| Compound | Symmetry | System | Theory | Remark | Result | experiment |
|---|---|---|---|---|---|---|
| ZrVRu2 | P4/mmm, no. 123 | - | DFT (r2SCAN) | - | volume 15.4 A^3/atom | - |
| HfZrV2Ge2 | I4mm, no. 107 | - | MS0 | - | DOS within ~0.2 eV of EF 0.493 states/eV per atom | - |
| In4HgSeTe2 | P2/m, no. 10 | - | PET-MAD-S 1.6 (machine-learned potential) | - | ΔHf -0.34 eV/atom | - |
| La2AlNiO6 | C2/m | - | MS-PBEl | - | largest on-site spin moment 0.866 μ_B | - |
| NbRuNiCu | Pmmm, no. 47 | - | WC | - | calculated Eg 0.00 eV | - |
| TaCo2B2 | I4/mmm, no. 139 | ε_biax = -0.75% in the (110) plane | HSE03 | - | DOS within ~0.2 eV of EF 0.353 states/eV per atom; ΔE vs. the undeformed cell 2.449 meV atom⁻¹; average of the two in-plane principal stresses (tension taken as positive) -5.680 GPa | - |
| L12 Pt3Ni | Pm-3m, no. 221 | +6.75% [110]/[001] shear strain | vdW-DF-C09 | - | calculated Eg 0.00 eV | - |
| CsKIn2O2 | Cm, no. 8 | +3.6% [001]/[010] shear strain | DFT (PBEsol) | - | minimum optical phonon frequency ω_min at the Γ point (imaginary modes negative) 54.71 1/cm | - |
| ordered ZnSe0.5Te0.5 | R3m, no. 160 | +3% biaxial strain parallel to (0001), zero out-of-plane strain | r2SCAN0 | - | calculated Eg 2.37 eV | unstrained ZnSe0.5Te0.5 (alloy, F-43m): band gap = 2.3 eV |
| RhPdZnAl | P4mm, no. 99 | - | DFT (PBEsol) | - | bulk elastic modulus 187 GPa | - |
| HfTi5N6 | P4/mmm, no. 123 | - | r2SCAN+SOC | - | ΔHf -1.92 eV/atom | - |
| Ag2CdSiS4 | I-42m, no. 121 | - | DFT (r2SCAN) | doubtful: two programs disagree under PBEsol | κL along the c axis at 300 K 0.533 W m⁻¹ K⁻¹ | - |
| Ti2HgCl4 | C2/m, no. 12 | pressure: 2 GPa | rVV10 | without LO-TO splitting | highest optical phonon frequency at Γ 386 1/cm | - |
| SrPb2O2F2 | C2/m, no. 12 | - | DFT (r2SCAN) | doubtful | hole effective mass (harmonic mean over directions) 1.911 m_e | - |
| K2LiScI2Br4 | I4/m, no. 87 | ε_biax = -1.5% in the (110) plane | DFT (PBEsol) | - | minimum optical phonon frequency ω_min at the Γ point (imaginary modes negative) 15.26 1/cm; mean clamped-ion dielectric constant 3.947; isotropically averaged refractive index n(λ → ∞) 1.987 | - |
| Pb4CdS3Se2 | I4mm, no. 107 | - | r2SCAN+SOC | - | ΔHf -0.57 eV/atom | - |